{"compound": "amorphous InGaZnO4", "system": "reaction Zn-O + H2S → Zn-SH + H-O of one molecule with one Zn-O bond, at one 2 Å bond picked for a low transition state, with the attacked Zn bonded to 4 O, and the leaving O to 1 Ga, 2 Zn and 1 In at angles of 111°, 120° and 122° to the bond", "method": "r2SCAN+rVV10", "remark": "this method missed its lab check on reaction energies; a learned potential made the glass; other bonds change too; the search is unsure in glasses with a metal; the molecule falls apart with next to no barrier", "Gibbs energy of reaction ΔrG (25 °C, all partial pressures 1 bar) [eV]": 0.92, "Gibbs energy of reaction ΔrG (400 °C, all partial pressures 1 bar) [eV]": 1.61, "Gibbs energy of reaction ΔrG (900 °C, all partial pressures 1 bar) [eV]": 2.49}
{"compound": "Pca2_1 HfO₂:(La,Si) with 12.5% La and 6.25% Si on the cation sublattice and 3.12% charge-compensating V_O on the O sublattice", "system": "fully relaxed, single Hf₂₆La₄Si₂O₆₂ SQS", "method": "LDA", "remark": "not checked against measurements", "bulk modulus (Voigt–Reuss–Hill average) [GPa]": 193, "Hill shear modulus, GH [GPa]": 66}
{"compound": "bare p(2×2) buckled-dimer (100) surface of germanium modified by adding 6.3 oxygen atoms per square nanometer", "system": "recoil ejection of GeO from the surface, kick along the outward normal to the group GeO as a whole with ligands that it shared with its neighbours, which has 1 Ge-O and 1 O-Ge bonds to the surface and whose Ge is outermost, 1.28 nm² cell at 0 K", "method": "HSE06 on r2SCAN geometries", "remark": "the same calculation in r2SCAN missed its lab check on differences between elements' cohesive energies", "rigid separation energy of neutral GeO from the surface (no atoms relaxed) [eV]": 5.92}
{"compound": "hydroxylated wurtzite ZnO(0001), with 5.6 bridging OH per nm²", "system": "surface Zn atom (bonded to 3 O, and to C of the adsorbate; 1.1 Å below the adsorbate-free surface's top heavy atom) beside intact adsorbed CO, coverage 0.92 per nm²", "method": "PBEsol ΔSCF on r2SCAN+rVV10 geometries", "remark": "the slab has an unscreened polarization field; the slab's own field lowers the top's lines by roughly 0.2 eV against the substrate's; its calibration, in a metal, may not carry over; a bond of the surface opens", "EB(Zn 2p3/2) (adsorbate-free surface E_vac = 0, calibrated to one experimental line) [eV]": 1024.23}
{"compound": "Ru(Me-amd)2(CO) adsorbed on Al/Ru-terminated RuAl(110)", "system": "Me-amd: N,N'-dimethylacetamidinate", "method": "RPBE//rev-vdW-DF2", "remark": "the same calculation in rev-vdW-DF2 missed its lab check", "reaction energy of formation from solid ruthenium and the gases CH₄, NH₃, H₂O and H₂ [eV]": 12.96}
{"compound": "amorphous-phase SiO₂, θ(F) = 4.1 nm⁻²", "system": "ligand transfer F* + HI → I* + HF, which hands I to a top Si atom (originally bonded to 3 O and 1 F), surface area of 1.45 nm² per cell", "method": "ωB97M-V//r2SCAN+rVV10 with a CCSD(T) cluster correction", "remark": "r2SCAN+rVV10 missed its lab check on barriers; one patch of a glass that a learned potential made; the surface is metastable, as it has a lower form", "ΔE‡ relative to the adsorbed state [eV]": 2.29, "relative energy of the transition state, with the separated reactants as zero [eV]": 1.98, "energy barrier of the back reaction from the adsorbed products [eV]": 1.30, "max_(i<j) (Ej − Ei) along the reaction path, including desorption [eV]": 2.29}
{"compound": "isolated Mn(ads) on biaxially strained Rh(111) (ε = −1.5%, compressive)", "method": "transition-state theory on PBEsol", "remark": "not checked against measurements", "single-path hopping rate in the most favourable direction at 25 °C [s⁻¹]": 1.5e+10, "single-path hopping rate in the most favourable direction at 100 °C [s⁻¹]": 4.1e+10}
{"compound": "tetragonal TaP", "space_group": "I4₁md, #109", "system": "unsupported Ø 2.05 nm nanowire with [100] axial orientation, made, 70-atom Ta₃₅P₃₅ repeat unit", "method": "PBEsol on rescaled r2SCAN geometries", "remark": "partly reconstructed from the ideal cut", "max. site magnetic moment [μ_B]": 0.30, "minimum atomic magnetic moment m_min (negative when opposite to the largest moment) [μ_B]": -0.22, "net magnetic moment per 70-atom cell (sum of atomic moments) [μ_B]": 0.07}
{"compound": "Ru_Al at the Σ5(210)[001] STGB in NiAl (CsCl structure)", "system": "GB solute coverage = 1.36 atoms nm⁻²", "method": "r²SCAN", "remark": "not checked against measurements", "segregation energy from the same sort of site in bulk NiAl (negative if bound) at the most stable site [eV]": -1.26}
{"compound": "adsorbate-free hexagonal La₂O₃(0001)", "system": "O atom (bonded to Ru) of intact adsorbed RuO4, at a coverage of 0.83/nm²", "method": "r2SCAN ΔSCF on r2SCAN+rVV10 geometries", "remark": "not checked against measurements; a little less sure, as it converged slowly", "O 1s core-level shift (CLS) from the line of O bound to Ru in gas-phase RuO₄ [eV]": -4.57, "core-hole screening part of the O 1s CLS relative to O bonded to Ru in an isolated RuO₄ molecule [eV]": -3.37}
{"compound": "baddeleyite-type HfO₂", "system": "(La_Hf + Cuᵢ) complex, charge -1, spin 1/2, about C1 symmetry, nucleus: Cu with 3 O at 1.94 to 2.23 Å and 4 Hf at 2.59 to 2.77 Å, part of the defect and with the most spin", "method": "PBEsol on HSE06 geometries", "remark": "transition-metal guests' couplings missed their lab check; this charge is never the stable one; much of the isotropic part may be the PAW potential's error; the orbital term is left out, and may be large", "Fermi contact contribution to the ⁶³Cu hyperfine coupling [MHz]": 1793}
{"compound": "wurtzite GaN", "system": "(S_N + Hᵢ) complex, total magnetic moment 0 μB for q = +2 and 1 μB for q = +1", "method": "r²SCAN", "remark": "one charge is never the lowest (negative U); the pair isn't bound at some charges; such energies were too low in their lab check", "vertical photoionisation energy for electron release from charge state +1 [eV]": 0.89, "Eem^vert (h⁺ capture, initial q = +1) [eV]": 1.48}